Formula; Space group; Case; Method; Remark; Result; experiment
In4As3Sb; I-42m, #121; arsenic-site phosphorus (site 2 of 2), substitution level 1/12; r2SCAN; -; substitution energy 0.13 eV; -
Cr2MnZnF8 (100); C2/m, #12; film thickness 6.8 Å; MACE-MPA-0 (machine-learned potential); not the ground state; surface energy 0.38 J/m2; -
Ni2As; Fm-3m, #225; nickel-site platinum, substitution level 1/16; HSE06; doubtful: it includes the strain energy of another functional's geometry; substitution energy 0.03 eV; -
Cs2AuBr7; I4/mmm; (100) surface, 8.0 Å film; HSE06; -; calculated smallest direct gap 2.376 eV; -
Rb2LiCoCl6 (11-20); P-3m1, #164; film thickness 13.7 Å; vdW-DF3-opt2; -; electron affinity 5.02 eV; -
In2AlN2As; Imm2; Sn substituting for In, 1 in 10; HSE06; -; substitution energy 1.18 eV; -
ZrTi2C3; I4/mmm, #139; carbon-site silicon (next to 2 Ti and 4 Zr), substitution level 1/15; HSE06; -; density of states within about 0.4 eV of the Fermi level 0.114 states/eV per atom; -
NiCo2S4; I4_1/amd, #141; nickel-site palladium, substitution level 1/4; PBEsol; -; density of states within about 0.4 eV of the Fermi level 0.538 states/eV per atom; -
La2S3; R-3c, #167; -; PBEsol; -; formation energy -2.13 eV/atom; La2S3 (phase not stated): formation enthalpy = -306.8 kcal/mol (298 K)
Y5Sc3As8; R-3m, #166; neutral yttrium vacancy (site 1 of 3), simulation box of 32 atoms; r2SCAN; -; "mean outward shift of the defect site's first shell of neighbours -0.037 Å; largest shift of a host atom 0.079 Å"; -
LaPt2PdSi2; P-3m1, #164; -; PET-OMAD-S (machine-learned potential); without LO-TO splitting; highest zone-center phonon 332 cm-1; -
MoNi2Si2 (100); P4/mbm, #127; film thickness 13.4 Å; HISS; -; calculated band gap 0.00 eV; -
YZr2Ga9; P4/mmm, #123; neutral carbon interstitial, simulation box of 24 atoms; r²SCAN+SOC; -; density of states within about 0.4 eV of the Fermi level 0.352 states/eV per atom; -
Sn3GeS4Se4; Pm, #6; sheet, 1-layer; rVV10; -; ionization potential 6.08 eV; -
YScGa2N4; P2/m; neutral Sc vacancy, 32-atom cell; r²SCAN+D3(BJ); -; "calculated widest gap near the Fermi level 2.089 eV; calculated gap between filled and empty levels 0.000 eV"; -
Ca3Bi3As2PSe2S; P1, #1; -; AM05; doubtful: it includes the strain energy of another functional's geometry; energy of mixing from Ca3Bi3As2PS3 and Ca3Bi3As2PSe3 in the Cm structure 2.706 meV/atom; -
Co2NiAg (110); P4mm, #99; film thickness 7.3 Å; PBEsol; -; work function 4.72 eV; -
BiSb2GaTe6; Cm; neutral Sb vacancy (site 2 of 2), 30-atom cell; LDA; -; density of states within about 0.4 eV of the Fermi level 0.470 states/eV per atom; -
Hf2Ta2S4TeSe3; -; sheet; PBEsol; doubtful; work function 5.02 eV; -
U2W (100); I4/mmm, #139; film thickness 6.8 Å; HSE06; doubtful: it includes the strain energy of another functional's geometry; surface energy 2.23 J/m2; -
Ge3Se2Te; P3m1, #156; -; HSE06; -; "calculated widest gap near the Fermi level 0.683 eV; calculated gap between filled and empty levels 0.683 eV"; -
Zr3Ti3Ge2Si (10-10); P-62m, #189; film thickness 12.1 Å; r²SCAN+SOC; -; density of states within about 0.2 eV of the Fermi level 0.826 states/eV per atom; -
Ti9FeAu17; I4mm, #107; -; WC; -; density of states within about 0.4 eV of the Fermi level 0.571 states/eV per atom; -
Ta2RuPt; I4/mmm, #139; ruthenium-site iron, substitution level 1/8; HSE06; -; substitution energy 2.12 eV; -